DFT results

rock-salt CoO (Fm-3m) by r2SCAN+U -> energetic preference for ferromagnetism over the lowest-lying alternative ordering -66 meV per magnetic atom
MnNi6GeTe (Cmcm, #63) by r2SCAN+rVV10 (remark: the magnetic order is undecided) -> energetic preference for ferromagnetism over the lowest-lying alternative ordering 0.0 meV per magnetic atom
K2CuPdCl6 (P21/m) by r2SCAN+rVV10 -> energetic preference for ferromagnetism over the lowest-lying alternative ordering -7 meV per magnetic atom
SrCuCrF7 (C2/c, #15) by DFT (r2SCAN) (remark: the magnetic order is undecided) -> energetic preference for ferromagnetism over the lowest-lying alternative ordering -13 meV per magnetic atom
CuCr2O4 (I41/amd, #141) by DFT (r2SCAN) -> energetic preference for ferromagnetism over the lowest-lying alternative ordering -1 meV per magnetic atom
CoMoO(PO4) (C2/c, #15) by r2SCAN+U -> energetic preference for ferromagnetism over the lowest-lying alternative ordering -36 meV per magnetic atom
Fe2Mo3N6 (P-31m, #162) by DFT (r2SCAN) (remark: the magnetic order is undecided) -> energetic preference for ferromagnetism over the lowest-lying alternative ordering -39 meV per magnetic atom
RuVO2F6 (P21, #4) by r2SCAN+U -> energetic preference for ferromagnetism over the lowest-lying alternative ordering -188 meV per magnetic atom
Na4Ni2Mn3O10 (C2, #5) by DFT (PBE) -> energetic preference for ferromagnetism over the lowest-lying alternative ordering -61 meV per magnetic atom
FeVSiO5 (C2/c, #15) by r2SCAN+U -> energetic preference for ferromagnetism over the lowest-lying alternative ordering -136.6 meV per magnetic atom
KIrCl4F2 (C2/c, #15) by DFT (r2SCAN) -> energetic preference for ferromagnetism over the lowest-lying alternative ordering -8 meV per magnetic atom
BeMn2O4 (Pnma, #62) by r2SCAN+U -> energetic preference for ferromagnetism over the lowest-lying alternative ordering -27 meV per magnetic atom